crystal	space group	case	theory	remark	result
LaPTe	Pnma	-	r²SCAN+D4	-	formation enthalpy -1.43 eV/atom
Ba2AuSn3	Fmmm	Al substituting for Sn (site 1 of 2), 1 in 12	vdW-DF2	-	mean density of states in a window of roughly ±0.4 eV centred on E_F 0.437 states/eV per atom
CaMgAu2	P4/mmm	(110) surface, 9.7 Å film	DFT (PBEsol)	-	calculated electronic band gap 0.00 eV
In3Ga4P5As2	Cm	neutral Ga_As (next to 4 Ga), 42 atoms/cell	r2SCAN meta-GGA	doubtful: the moment doesn't fit the electron count, so bands are partly filled on this k-mesh	calculated E_LUMO − E_HOMO 0.000 eV
Zr3ScCo8Al4	Pm-3m	-	HSE06 hybrid DFT	-	calculated electronic band gap 0.00 eV
RaAg2SiSe4	I222	(010) surface, 10.9 Å film	r2SCAN meta-GGA	-	mean nearest-neighbour (NN) spacing 2.503 Å; extent of the slab's atomic coordinates along the surface normal 10.34 Å; separation of the closest pair of atoms 2.274 Å
lithium aluminum diselenide	I-42d	neutral V_Al, 32 atoms/cell	r2SCAN meta-GGA	-	cell spin magnetic moment 1 μB; largest local magnetic moment (spin contribution) 0.418 μB
CsLuTe2 (11-20) surface	R-3m	slab thickness = 4.4 Å	HSE06 hybrid DFT	-	IP 5.21 eV
Sc3In2Al3N8	P2/m	neutral N vacancy (site 1 of 3), 32-atom cell, from the pure elements	vdW-DF2	doubtful: it includes the strain energy of another functional's geometry	defect formation energy 4.42 eV
In2SiS	P-4m2	-	DFT (PBEsol)	-	G_H 23.91 GPa; Hill-averaged Young's modulus 62.37 GPa; c11 95.63 GPa; c12 31.71 GPa; c13 42.63 GPa; c33 60.02 GPa
LaRh4Sn6 (001) surface	I-42m	slab thickness = 4.8 Å	DFT (PBEsol)	-	electron work function 4.52 eV
Fe3Ni13	P-6m2	Co_Ni (next to 12 Ni), 1 out of 39	r2SCAN meta-GGA	doubtful: it includes the strain energy of another functional's geometry	energy of substitution -0.15 eV
BaGdS2	C2/m	-	HSE06 hybrid DFT	-	net magnetization 1.80 μB per atom
NbVSb4	Cm	-	HISS	-	mean density of states in a window of roughly ±0.2 eV centred on E_F 0.106 states/eV per atom
PtAu4Ag (110) surface	Cmc21	slab thickness = 8.4 Å	DFT (PBEsol)	doubtful	mean density of states in a window of roughly ±0.2 eV centred on E_F 0.455 states/eV per atom
cupric molybdate-III (010) surface	-	slab thickness = 4.8 Å	HSE06 hybrid DFT	not the ground state	calculated electronic band gap 3.18 eV
Mg14ZrNi	P-6m2	neutral Mg vacancy (next to 12 Mg), 32-atom cell	DFT (PBEsol)	-	mean density of states in a window of roughly ±0.4 eV centred on E_F 0.553 states/eV per atom
Ti4WIn3	P4/mmm	neutral W_Ti (12-fold site), 32-atom simulation cell, with respect to the elemental phases	r²SCAN+SOC	doubtful: it includes the strain energy of another functional's geometry	defect formation energy 2.24 eV
PtNi2Si4 (11-20) surface	R-3m	slab thickness = 3.7 Å	SCAN+rVV10	doubtful: it includes the strain energy of another functional's geometry	surface energy per unit area 1.82 J/m^2
Mg6STe3Se2	C2/m	-	r2SCAN meta-GGA	-	elastic-constant Debye temperature T_D 337.8 K
Hg4Zn3Se2Te5	Cm	Li_Hg (site 3 of 4), 1 out of 12	HSE06 hybrid DFT	doubtful: it includes the strain energy of another functional's geometry	energy of substitution -1.01 eV
LiSrCuF6	P312	neutral F vacancy, 27-atom cell	HSE06 hybrid DFT	-	largest host-atom relaxation distance 0.523 Å
BaH2O7Cl2	C2/c	-	DD-PBE0	-	calculated maximum gap around the Fermi energy 9.606 eV; calculated E_LUMO − E_HOMO 9.606 eV
GaAlNAs	Pmn21	-	HSE06 hybrid DFT	doubtful: it includes the strain energy of another functional's geometry	formation enthalpy -0.59 eV/atom
CoPt5	P-62m	(10-10) surface, 8.2 Å film	MEAM (force field)	-	surface energy per unit area 2.32 J/m^2
La2CoPtGe4 (010) surface	Amm2	slab thickness = 4.3 Å	DFT (PBEsol)	-	electron work function 3.40 eV
CoPt2Cu4 (010) surface	Immm	slab thickness = 7.2 Å	DFT (PBEsol)	-	surface energy per unit area 2.01 J/m^2
Y2Pd5Ag	I4/mmm	neutral Y_Ag, 32-atom simulation cell, with respect to the elemental phases	r2SCAN meta-GGA	-	defect formation energy 1.22 eV
Sr2CaI6	-	neutral Sr vacancy in a sheet, 45-atom cell	HISS	-	IP 7.12 eV
TiMo3 (010) surface	Immm	slab thickness = 4.4 Å	BEEF-vdW	-	mean density of states in a window of roughly ±0.2 eV centred on E_F 1.492 states/eV per atom
Fr2Sb2As	Fmmm	-	PET-MAD-S 1.6 (machine-learned potential)	-	formation enthalpy -0.45 eV/atom
Ag2Cu3Al2	R3m	neutral Ag_Al (next to 6 Al and 6 Cu), 28 atoms/cell	r2SCAN meta-GGA	doubtful: the cell, or its vacuum, may be too small for this result	mean outward NN displacement Δr around the defect 0.044 Å